## orthorhombic CaY3Ag2 [Pmc21]
r²SCAN results
imaginary part of the interband dielectric function at 3 eV: 8.1
imaginary part of the interband dielectric function at 5 eV: 3.7

## tetragonal InSnBi2 [P4/mmm]
r²SCAN+rVV10 results
imaginary part of the interband dielectric function at 3 eV: 10
imaginary part of the interband dielectric function at 5 eV: 2.7

## Zr2RuAl3 [P63/mmc]
r²SCAN results
imaginary part of the interband dielectric function at 3 eV: 15
imaginary part of the interband dielectric function at 5 eV: 9.5

## monoclinic La4Sb2N2S [C2/m]
r²SCAN+rVV10 results
imaginary part of the interband dielectric function at 3 eV: 10
imaginary part of the interband dielectric function at 5 eV: 7.7

## tetragonal VAu3 [P4/mmm]
r²SCAN results
imaginary part of the interband dielectric function at 3 eV: 13
imaginary part of the interband dielectric function at 5 eV: 6.1

## hexagonal Ti6GeTe2 [P-62m]
r²SCAN results
imaginary part of the interband dielectric function at 3 eV: 11
imaginary part of the interband dielectric function at 5 eV: 10

## tetragonal Ba3LaZn4 [P4/mmm]
r²SCAN results
imaginary part of the interband dielectric function at 0.5 eV: 68
imaginary part of the interband dielectric function at 0.75 eV: 39
imaginary part of the interband dielectric function at 1 eV: 25
imaginary part of the interband dielectric function at 1.25 eV: 19
imaginary part of the interband dielectric function at 1.5 eV: 15
imaginary part of the interband dielectric function at 2 eV: 14

## tetragonal Ru2AlSn [P4/mmm]
r²SCAN results
imaginary part of the interband dielectric function at 3 eV: 12
imaginary part of the interband dielectric function at 5 eV: 6.3

## orthorhombic diruthenium phosphide (Ru2P) [Pnma]
r²SCAN results
imaginary part of the interband dielectric function at 3 eV: 16
imaginary part of the interband dielectric function at 5 eV: 11

## orthorhombic ScMg3Au2 [Pmc21]
r²SCAN results
imaginary part of the interband dielectric function at 0.5 eV: 112
imaginary part of the interband dielectric function at 0.75 eV: 57
imaginary part of the interband dielectric function at 1 eV: 42
imaginary part of the interband dielectric function at 1.25 eV: 32
imaginary part of the interband dielectric function at 1.5 eV: 28
imaginary part of the interband dielectric function at 2 eV: 18

## HfZrCu [P4/mmm]
r²SCAN results
imaginary part of the interband dielectric function at 3 eV: 15
imaginary part of the interband dielectric function at 5 eV: 10

## orthorhombic BaCu2Ga [Pmmn]
r²SCAN results
imaginary part of the interband dielectric function at 3 eV: 5.4
imaginary part of the interband dielectric function at 5 eV: 4.4

## CaRhZn [Pnma]
r²SCAN results
imaginary part of the interband dielectric function at 3 eV: 10
imaginary part of the interband dielectric function at 5 eV: 4.1

## cubic Ti3W [Fm-3m]
r²SCAN results
imaginary part of the interband dielectric function at 3 eV: 16
imaginary part of the interband dielectric function at 5 eV: 12

## tetragonal BaCu2Ge2 [I4/mmm]
r²SCAN results
imaginary part of the interband dielectric function at 0.5 eV: 22
imaginary part of the interband dielectric function at 0.75 eV: 17
imaginary part of the interband dielectric function at 1 eV: 11
imaginary part of the interband dielectric function at 1.25 eV: 8.7
imaginary part of the interband dielectric function at 1.5 eV: 8.0
imaginary part of the interband dielectric function at 2 eV: 16

## Y2Pt3CuSi4 [P-4m2]
r²SCAN results
imaginary part of the interband dielectric function at 3 eV: 10
imaginary part of the interband dielectric function at 5 eV: 8.3